monoclinic Mg10GdY [C2/m]
functional: MACE-MPA-0 (machine-learned potential)
incompressibility: 39 GPa